Simulation summary

TlAuS [Pmma, No. 51], temperature: 300 by Boltzmann equation in PET-MAD, on a structure that the potential relaxed and DFT didn't => MLIP-BTE fraction of phonon thermal conductivity arising from intermode tunneling at room temperature 15.79 %, 4ph share of the total scattering rate of heat-carrying phonons at room temperature (phonon BTE with an ML potential) 23.8 %, phonon mean-free-path at a normalised accumulated thermal conductivity of 0.5 at room temperature (Peierls–Boltzmann equation, ML interatomic potential) 2.8 nm, κ_lat (a axis, 300 K, MLIP-BTE) 0.80 W/(m K), lattice thermal conductivity along the b axis at room temperature from the Boltzmann transport equation with a machine-learning potential 0.38 W/(m K), lattice contribution to the c-axis thermal conductivity at room temperature from Boltzmann transport theory with a machine learning potential (MLP) 0.48 W/(m K)
Mg3NiO4 [Pm-3m], temperature: 300 by Boltzmann equation in PET-OMat, on a structure that the potential relaxed and DFT didn't => MLIP-BTE fraction of phonon thermal conductivity arising from intermode tunneling at room temperature 2.00 %, 4ph share of the total scattering rate of heat-carrying phonons at room temperature (phonon BTE with an ML potential) 7.0 %, phonon mean-free-path at a normalised accumulated thermal conductivity of 0.5 at room temperature (Peierls–Boltzmann equation, ML interatomic potential) 98.1 nm, κ_lat (a axis, 300 K, MLIP-BTE) 26.98 W/(m K), lattice thermal conductivity along the b axis at room temperature from the Boltzmann transport equation with a machine-learning potential 26.98 W/(m K), lattice contribution to the c-axis thermal conductivity at room temperature from Boltzmann transport theory with a machine learning potential (MLP) 26.98 W/(m K)